DFT results

Crystal; Case; Theory; Remark; Result
amorphous phase of In-Ga-Zn-O with 1:1:4 cation stoichiometry; "Ga atom (with a share of the trapped electrons; neighbours O at 1.88, 1.90 and 1.92 Å; nearest metal In at 2.58 Å; 1.55 Å from the defect) at an O vacancy holding one H (charge -1; as H on metal; the missing O was bonded to 1 In and 3 Zn; nearest metals Ga at 1.5 Å, In at 1.8 Å, Zn at 2.5 Å, Zn at 2.6 Å and Zn at 3.3 Å)"; LAK on r2SCAN geometries; "such values missed their lab check; a learned potential made the glass; metals trap two of the electrons, and in HSE06 such forms are almost never as stable as charge +1"; "⁷¹Ga quadrupolar coupling constant C_Q -23.8 MHz; EFG asymmetry parameter η 0.66"
amorphous InGaZnO4 of low density (5.24 g/cm³); Ga atom (bonded to 4 O at 1.81 to 1.88 Å) (the 2nd highest in coupling of 4 such), defect-free, quenched sample 3; r2SCAN; "such values missed their lab check; a learned potential made the glass"; "⁷¹Ga quadrupolar coupling constant C_Q -8.9 MHz; EFG asymmetry parameter η 0.65"
glassy Ga₂O₃; Ga atom (bonded to 6 O at 1.90 to 2.09 Å) (the higher in coupling of 2 such), defect-free, melt-quenched sample 1; LAK on r2SCAN geometries; "such values missed their lab check; a learned potential made the glass"; ⁷¹Ga quadrupolar coupling constant C_Q 7.9 MHz
amorphous In-Ga-Zn oxide (In:Ga:Zn = 1:2:1); "Ga atom (bonded to 4 O; 2.93 Å from the defect) at an O vacancy (charge +2; the missing O was bonded to 2 Ga and 1 Zn; nearest metals Zn at 2.1 Å, Ga at 2.7 Å, Ga at 2.9 Å, Ga at 3.3 Å and Ga at 3.3 Å)"; HSE06 on r2SCAN geometries; "such values missed their lab check; a learned potential made the glass; includes a lasting rearrangement of the glass"; ⁷¹Ga quadrupolar coupling constant C_Q -35.6 MHz